Calculated properties

an extra Ba atom in organosilicate glass (SiCOH) with one methyl group to each Si, charge 0, mean over cells' lowest sites
functional: r²SCAN
remark: this method missed its lab check; the glass is a bond-switching model
nearest-neighbor distance of Ba: 2.36 Å

H₃O⁺-assisted Si–N scission of Si(OSiH₃)₂(NH₂)-NHSiH₃ (SiON cluster model) by HF in water, 3 additional explicit water molecules, 1 M preassociated etchant, associative pathway
functional: r2SCAN-D4/SMD//B3LYP-D4
remark: this method missed its lab check
Gibbs free energy of the reactant complex relative to the separated reactants at 25 °C: -10.3 kJ mol⁻¹
ΔG_TS1 vs. isolated reactants (Si–F bond making plus 2 H transfers, T = 25 °C): 2.7 kJ mol⁻¹
Gibbs energy change from the separated reactants to the first intermediate (adduct) at 25 °C: -48.4 kJ mol⁻¹
G(TS2) − G(separated reactants) for H transfer at 25 °C: -35.6 kJ mol⁻¹
Gibbs free energy of the second intermediate (adduct) relative to the separated reactants at 25 °C: -49.9 kJ mol⁻¹
relative Gibbs energy of the third transition state (Si-O bond formation, 25 °C, separated reactants = 0): -33.9 kJ mol⁻¹

wurtzite Al₀.₆₇Sc₀.₃₃N with 25% Ga on the cation sublattice, zero stress, single Al₂₀Sc₁₆Ga₁₂N₄₈ SQS, monodomain state
functional: LDA
remark: the same calculation in r2SCAN+rVV10 missed its lab check
d33: 22.9 pm/V
d31: -8.5 pm/V
d15: -3.1 pm/V
d33,f with in-plane substrate clamping, along c: 11.73 pm/V

cubic AlSb in F4̄3m, cubic, antiphase boundary on (110), free-electron density of 10×10²⁰ /cm³
functional: LDA on r2SCAN geometries
remark: not checked against measurements
fault energy per unit area: 384 mJ/m²

Rh in Fm-3m, Ru on Rh's site
functional: r²SCAN
remark: the same calculation in PBEsol missed its lab check
Ω_rel: -0.2 Å^3
slope of the defect formation energy versus biaxial strain in the (111) plane (tensile positive): 6 meV/%
strain derivative of the defect formation energy under uniaxial tension along [100]: 2 meV/%

CoCl on Co(0001)
functional: rev-vdW-DF2
remark: this method missed its lab check
formation energy relative to Co(s), HCl(g) and H₂(g): -0.34 eV

hexagonal MoP in P6̄m2, hexagonal, free-standing 1.12 nm thick (10-10) film, 8 atomic planes, different top and bottom terminations (top: P), ordered array of 9.7 H adatoms per nm² on the upper surface
functional: r²SCAN
remark: this method missed its lab check on elements' work functions
average work function of the top and bottom surfaces: 4.15 eV

amorphous InGaZnO_x (In/Ga/Zn molar ratio 2/1/1), In atom (neighbours O at 2.11, 2.17, 2.19, 2.19, 2.22 and 2.23 Å; nearest metal Ga at 3.02 Å; 3.42 Å from the defect) at interstitial H (charge 0; as H on metal; nearest metals Ga at 1.9 Å, Zn at 2.6 Å, Ga at 2.7 Å, Ga at 2.8 Å and In at 2.9 Å)
functional: LAK on r2SCAN geometries
remark: a learned potential made the glass; this form is never the stable one in HSE06
s-projected atomic spin population (PAW sphere): -0.002 electrons
atomic p spin population (PAW sphere): -0.002 electrons
on-site d spin population (PAW sphere): 0.000 electrons

bare NiAl(110) surface, surface Ni atom (bonded to 6 Al and 3 Ni, and to Ti of the adsorbate; 0.2 Å below the adsorbate-free surface's top heavy atom) beside intact adsorbed TiF4, 1.08 nm⁻² coverage
functional: r2SCAN on r2SCAN+rVV10 geometries
ground-state q_Bader(Ni): -2.08 e
Bader atomic charge q(Ni) in the core-hole final state, hole charge counted: -1.44 e

gas-phase dissociative ionization e⁻ + SiF3(dmae) → SiF3 + dmae⁺ (rearranged) + 2 e⁻, dmae: 2-dimethylaminoethoxo
functional: PBE0-D3(BJ)//ωB97X-D3(BJ)
remark: not checked against measurements
thermodynamic threshold energy at 0 K: 10.28 eV

gas-phase HfCl₄(PH₃) fragmenting into HfCl₃(PH₃) and atomic chlorine
functional: r2SCAN-D4//ωB97X-D3(BJ)
remark: not checked against measurements
BDE at 0 K: 5.06 eV

zinc-blende SiGe, point defect Cuᵢ, an ordered alloy, charge 0, spin 1/2, about Td symmetry, nucleus: Ge with 4 Si at 2.40 to 2.41 Å, 4.86 Å from the atom with the most spin, mean of 4 alike
functional: DD-PBE0 on HSE06 geometries
remark: probably depends on the cell's size
net spin within the atom's Voronoi cell: 0.023 electrons

the reaction CH3C* → CH2C* + H* on Al/Ir-terminated IrAl(110)
functional: optB88-vdW//rev-vdW-DF2
remark: not checked against measurements
ΔE of reaction with adsorbates at infinite separation: 0.03 eV

isolated neutral V–Ni atom pair, classical trajectories on the repulsive branch of the lowest potential curve found, at the stated c.m. energy
functional: scalar-relativistic PBE0
remark: not checked against measurements
transport cross section at 100 eV: 2.99 Å²
transport cross section at 300 eV: 1.86 Å²
transport cross section at 1000 eV: 1.01 Å²
transport cross section at 3000 eV: 0.530 Å²

cubic ScAl₃ in Pm3̄m, cubic, Nb on Al's site at the antiphase boundary on (111), shift vector (1/2)[11̄0], taking its bulk site as zero
functional: PBEsol on rescaled r2SCAN geometries (VASP)
remark: not checked against measurements
E_seg (1.1 Å from the fault midplane, coordinated by 8 Al + 4 Sc): -0.146 eV
E_seg (1.1 Å from the fault midplane, coordinated by 9 Al + 3 Sc): -1.317 eV

atomic oxygen adsorbed on molybdenum (110) with carbon preadsorbed at 8.9 atoms/nm², simulation cell of 1.12 nm² in the surface plane
functional: RPBE//rev-vdW-DF2
remark: the same calculation in rev-vdW-DF2 missed its lab check on clean surfaces; the surface itself rearranges; the layer has a lower arrangement that the search missed; may include a further rebuilding of the surface
formation energy ΔEf with respect to gaseous H₂O and H₂: -1.69 eV
adsorption energy difference from the bare surface (positive if weaker): -0.29 eV